Calculated properties

A substitutional hydrogen impurity at the oxygen site in hafnium zirconate [P-1] (ordered alloy, Wyckoff position 2i with 1 Hf, 2 Zr and 1 O neighbors at an average distance of 2.20 Å, chemical potentials of the pure elements) was studied in HSE06 (remark: not checked against measurements), where its defect formation energy E^f for a mid-gap Fermi level equals 3.58 eV, its ground-state defect charge for E_F − E_V = E_g/2 equals 1 e, its energy of formation for net charge +1 with the electron chemical potential at the VBM equals 0.86 eV, its energy of formation for net charge 0 with the electron chemical potential at the VBM equals 5.98 eV and its energy of formation for net charge -1 with the electron chemical potential at the VBM equals 11.19 eV.
Within r²SCAN on HSE06 geometries, the complex formed by an oxygen vacancy and a hydrogen interstitial in disilicon dinitride oxide [Cmc21] (charge -2, spin 1/2, about C1 symmetry, nucleus: Si with 3 N at 1.79 to 1.83 Å and 1 Si at 2.29 Å, 2.29 Å from the atom with the most spin) (remark: the isotropic part lacks core polarization) is found to have a ²⁹Si isotropic hyperfine coupling constant of -116 MHz and a ²⁹Si dipolar hyperfine coupling T (A∥ = a_iso + 2T) of -20.2 MHz.
Within r2SCAN, the complex formed by arsenic at a substitutional site and a carbon interstitial in elemental silicon (total magnetization (μB): 0 for q = +1, 1 for q = 0, metastable minimum for q = 0) (remark: such values missed their lab check) is found to have a 0 K emission peak width (FWHM) for capture of a CBM electron by the +1 charge state of 0.03 eV and a 0 K emission peak width (FWHM) for capture of a VBM hole by the 0 charge state of 0.13 eV.
Within r²SCAN + Boltzmann transport with a constant mean free path, B2 CdSc [Pm-3m] (r²SCAN geometry) (remark: this method missed its lab check) is found to have an ordinary low-field Hall coefficient R_H at 295 K (negative for electrons) of 1.40 ×10⁻¹⁰ m³/C.
the metathesis reaction Ga(CH3)3 + Si2H6 → GaH(CH3)2 + CH3SiH2SiH3 in the gas phase was studied in transition-state theory with Eckart tunneling on ωB97M-V//ωB97X-D3(BJ) (remark: not checked against measurements), where its common logarithm of the high-pressure limiting rate coefficient in cm³ molecule⁻¹ s⁻¹ at 100 °C equals -30.9, its common logarithm of the high-pressure limiting rate coefficient in cm³ molecule⁻¹ s⁻¹ at 200 °C equals -27.4, its common logarithm of the high-pressure limiting rate coefficient in cm³ molecule⁻¹ s⁻¹ at 300 °C equals -25.2 and its common logarithm of the high-pressure limiting rate coefficient in cm³ molecule⁻¹ s⁻¹ at 400 °C equals -23.5.
Within binary-encounter-Bethe (BEB) theory on Hartree-Fock orbitals with an ωB97M-V threshold, gaseous ZnCl2(SMe2) (name: dichloro(dimethyl sulfide)zinc) (remark: not checked against measurements) is found to have a Maxwell-averaged electron ionisation rate coefficient ⟨σv⟩ at T_e = 2 eV of 3.5e-16 m³/s, a Maxwell-averaged electron ionisation rate coefficient ⟨σv⟩ at T_e = 3 eV of 3.2e-15 m³/s, a Maxwell-averaged electron ionisation rate coefficient ⟨σv⟩ at T_e = 5 eV of 2.2e-14 m³/s and a Maxwell-averaged electron ionisation rate coefficient ⟨σv⟩ at T_e = 10 eV of 1.2e-13 m³/s.
Within rev-vdW-DF2, a 6-atom Pd cluster on monolayer WSe2 (unreacted with the surface) (remark: the same calculation in r2SCAN+rVV10 missed its lab check) is found to have an energy of the heaped or upright form less the flat-lying form of -0.43 eV.
Within LAK on r²SCAN geometries, an O atom (neighbours Ga at 1.83 Å (which has 3 O), Zn at 1.94 Å (4 O), Zn at 1.97 Å (4 O); 2.73 Å from the defect) at an O vacancy (charge +1; the missing O was bonded to 1 In, 1 Ga and 2 Zn; nearest metals Zn at 1.8 Å, Ga at 1.9 Å, In at 2.2 Å, Zn at 2.4 Å and In at 3.4 Å) in In-Ga-Zn oxide (amorphous, 1:1:2 metal atomic ratio) (remark: a learned potential made the glass; it may ionize in a larger cell; this form is never the stable one in HSE06) is found to have a local s spin magnetization inside the PAW sphere of 0.006 electrons and a p-projected spin density integrated over the atomic PAW sphere of 0.057 electrons.
an O vacancy in amorphous In-Ga-Zn oxide (In:Ga:Zn = 4:1:1) was studied in DD-PBE0 (remark: a learned potential made the glass; not checked against measurements), where its spread (σ) between samples of the long-range migration energy barrier from the most stable site, charge +2 equals 0.25 eV.
gaseous ZrCl4(py)⁺ (doublet, cation of: tetrachloro(pyridine)zirconium) was studied in ωB97X-D3(BJ), where its q_Hirshfeld(Zr) equals 0.65 e, its least positive chlorine partial atomic charge (Hirshfeld) equals -0.09 e, its maximum Hirshfeld partial charge among the Cl atoms equals 0.06 e, its Hirshfeld charge on the pyridine ligand equals 0.46 e, its integrated spin density on the Zr atom (Hirshfeld partitioning) equals 0.01 and its lowest Hirshfeld spin population among the chlorine atoms equals 0.00.
the gas-phase reaction BMe2(NHtBu) → BMe2(NH2) + Me2C=CH2 was studied in transition-state theory on r²SCAN-D4//PBE0-D3(BJ) (remark: not checked against measurements), where its log10 of the first-order rate coefficient at the high-pressure limit, in s⁻¹, at 200 °C equals -20.0, its log10 of the first-order rate coefficient at the high-pressure limit, in s⁻¹, at 300 °C equals -14.1 and its log10 of the first-order rate coefficient at the high-pressure limit, in s⁻¹, at 400 °C equals -9.9.
Within transition-state theory with Eckart tunneling on ωB97M-V//ωB97X-D3(BJ), the gas-phase ligand exchange MoO2(acac)2 + Si2H6 → MoH(O)2(acac) + CH3C(O)CHC(CH3)OSiH2SiH3 (acac: acetylacetonate) (remark: not checked against measurements; part of the path wasn't followed, so the barrier may be higher) is found to have a common logarithm of the high-pressure limiting rate coefficient in cm³ molecule⁻¹ s⁻¹ at 100 °C of -33.7, a common logarithm of the high-pressure limiting rate coefficient in cm³ molecule⁻¹ s⁻¹ at 200 °C of -29.8, a common logarithm of the high-pressure limiting rate coefficient in cm³ molecule⁻¹ s⁻¹ at 300 °C of -27.2 and a common logarithm of the high-pressure limiting rate coefficient in cm³ molecule⁻¹ s⁻¹ at 400 °C of -25.4.